First-principles data

formula & space group & functional & result \\
\hline
tetragonal PdAuAgIn & I-4m2 & SevenNet-0 (machine-learned potential) & shear modulus (VRH average) 15.07 GPa; Young's modulus E in the Hill approximation 43.27 GPa; elastic modulus C11 126.1 GPa; elastic modulus C12 95.92 GPa; elastic modulus C13 109.9 GPa; elastic modulus C33 136.6 GPa \\
VGa2F4 & I4/mmm & MACE-MPA-0 (machine-learned potential) & shear modulus (VRH average) 25.37 GPa; Young's modulus E in the Hill approximation 64.53 GPa; elastic modulus C11 143.9 GPa; elastic modulus C12 38.32 GPa; elastic modulus C13 8.94 GPa; elastic modulus C33 65.52 GPa \\
tetragonal Cs2MgPbTe4 & I-42m & PBEsol & shear modulus (VRH average) 7.52 GPa; Young's modulus E in the Hill approximation 19.57 GPa; elastic modulus C11 29.24 GPa; elastic modulus C12 9.61 GPa; elastic modulus C13 7.57 GPa \\
Mo2TiSe6 & C2/m & r2SCAN+rVV10 & shear modulus (VRH average) 24.80 GPa; Young's modulus E in the Hill approximation 61.69 GPa; ν (Hill average) 0.244 \\
CaYPd4Mg2 & P-6m2 & MACE-MPA-0 (machine-learned potential) & shear modulus (VRH average) 28.32 GPa; Young's modulus E in the Hill approximation 73.46 GPa; elastic modulus C11 104.5 GPa; elastic modulus C12 48.40 GPa; elastic modulus C13 40.81 GPa; elastic modulus C33 80.23 GPa \\
orthorhombic YZrAg4 & Cmmm & PET-OMat-S (machine-learned potential) & shear modulus (VRH average) 30.25 GPa; Young's modulus E in the Hill approximation 81.21 GPa; ν (Hill average) 0.342; v_L (polycrystal) 3.903 km/s; transverse acoustic velocity v_T in polycrystalline form 1.911 km/s; θ_D from elastic constants 233.7 K \\
In4GaPAs4 & Imm2 & PET-OMat-S (machine-learned potential) & shear modulus (VRH average) 28.25 GPa; Young's modulus E in the Hill approximation 71.84 GPa; ν (Hill average) 0.271; H_V (empirical estimate) 4.266 GPa; v_L (polycrystal) 4.185 km/s; transverse acoustic velocity v_T in polycrystalline form 2.344 km/s \\
rhombohedral In2Au3As5 & R3m & MACE-MPA-0 (machine-learned potential) & shear modulus (VRH average) 10.65 GPa; Young's modulus E in the Hill approximation 30.01 GPa; elastic modulus C11 77.84 GPa; elastic modulus C12 50.93 GPa; elastic modulus C13 41.89 GPa; elastic modulus C33 71.04 GPa \\
triclinic SrAg2SiSSe3 & P1 & MACE-MPA-0 (machine-learned potential) & shear modulus (VRH average) 13.61 GPa; Young's modulus E in the Hill approximation 36.30 GPa; ν (Hill average) 0.334; v_L (polycrystal) 3.272 km/s; transverse acoustic velocity v_T in polycrystalline form 1.633 km/s; θ_D from elastic constants 188.0 K \\
tetragonal TiZrZn2 & P4/mmm & PBEsol & shear modulus (VRH average) 53.21 GPa; Young's modulus E in the Hill approximation 139.3 GPa; elastic modulus C11 150.0 GPa; elastic modulus C12 108.1 GPa; elastic modulus C13 105.3 GPa; elastic modulus C33 159.8 GPa \\
MnGa2S2Se2 & P1 & SevenNet-l3i5 (machine-learned potential) & shear modulus (VRH average) 17.64 GPa; Young's modulus E in the Hill approximation 45.82 GPa; ν (Hill average) 0.299; v_L (polycrystal) 3.871 km/s; transverse acoustic velocity v_T in polycrystalline form 2.074 km/s; θ_D from elastic constants 238.8 K \\
In3BSbAs3 & Amm2 & PBEsol & shear modulus (VRH average) 30.31 GPa; Young's modulus E in the Hill approximation 77.97 GPa; ν (Hill average) 0.286; H_V (empirical estimate) 4.577 GPa; v_L (polycrystal) 4.205 km/s; transverse acoustic velocity v_T in polycrystalline form 2.302 km/s \\